Calculated properties

scalar-relativistic r2SCAN gives a neutral Zn atom interacting with a neutral Br atom in vacuum (lowest-lying state found, classical elastic scattering, repulsive part of the interaction, Zn initially at rest, vs. Br lab kinetic energy) (remark: not checked against measurements) a nuclear stopping cross section (at 222 eV) of 417 eV Å², a nuclear stopping cross section (at 667 eV) of 785 eV Å², a nuclear stopping cross section (at 2222 eV) of 1480 eV Å² and a nuclear stopping cross section (at 6666 eV) of 2290 eV Å².
r2SCAN+rVV10//rev-vdW-DF2 predicts that the reaction TiBr4(g) + 13 AlH(CH3)2(g) → Al3Ti(s) + 6 Al(CH3)3(g) + 4 Al(CH3)2Br(g) + 13/2 H2(g) (remark: this method missed its lab check, putting depositions too far uphill) has an electronic reaction energy of -8.07 eV, a reaction free energy with each gas at 1 bar (200 °C) of -8.06 eV, a reaction free energy with each gas at 1 bar (300 °C) of -8.12 eV and a reaction free energy with each gas at 1 bar (400 °C) of -8.18 eV.
LAK on r2SCAN geometries gives an O atom (bonded to 1 In and 2 Ga; 3.47 Å from the defect) at interstitial H (charge -1; as a hydroxyl; nearest metals Zn at 2.5 Å, Zn at 2.5 Å, Zn at 2.5 Å, Ga at 3.2 Å and Ga at 3.2 Å) in a-In–Ga–Zn–O with cation ratio In:Ga:Zn = 1:2:1 (remark: such values missed their lab check; a learned potential made the glass; metals trap two of the electrons, and in HSE06 such forms are almost never as stable as charge +1; includes a lasting rearrangement of the glass) a quadrupole coupling C_Q of ¹⁷O of 5.48 MHz.
HSE06 ΔSCF on r2SCAN+rVV10 geometries gives an N atom (in C10H24N3W; bonded to C and W; one of 2 alike) of the adsorbed product of the step N-H* + W(NtBu)2(NMe2)2 → N-W(NtBu)2(NMe2)* + HNMe2 on β-Si3N4(0001) with 6.0 NH2 and 6.0 NH per nm² (coverage 0.67 per nm²) (remark: its lab check passed, but had no case like this; the product may have lower forms) a core-level N 1s binding energy (from the vacuum level of the adsorbate-free surface, calibrated to one measured line) of 401.19 eV and a core-level N 1s binding-energy shift (relative to the substrate's own line) of 0.75 eV.
LDA gives oxygen-doped wurtzite Ga₀.₇₅Sc₀.₂₅N (6.25% of the anion sites) with 2.08% compensating cation vacancies (zero pressure, one Ga₃₅Sc₁₂N₄₅O₃ SQS) (remark: the same calculation in r2SCAN+rVV10 missed its lab check) an optical permittivity perpendicular to c of 5.89 and an optical permittivity along c of 6.05.
HSE06 predicts that substitutional Cl at the O site in amorphous In₂O₃ (O site initially coordinated by four In (2.12, 2.15, 2.17, 2.47 Å), Fermi level at the CBM, chemical potentials from ½Cl₂ and ½O₂) (remark: a learned potential made the glass; not checked against measurements; one site in one model) has a formation energy (charge +1) of 1.03 eV.
B3LYP-D4/C-PCM with no outer waters gives [ZrF₂(OH)₂(H₂O)₂]⁰(aq) (distorted octahedral singlet complex) a O-H bond length of the most positive H of 0.971 Å, a zero-point energy of 195.4 kJ/mol and a coordination number of Zr of 6.
rev-vdW-DF2 predicts that SiCl₃* → SiCl₂* + Cl* on Mo(111) (remark: this method missed its lab check; further bonds break past the saddle) has an activation barrier from the adsorbed reactant of 0.24 eV.